- amorphous niobium tantalum oxide (Ta/(Nb+Ta) = 0.47): r²SCAN (remark: a learned potential made the glass) static relative permittivity 21.8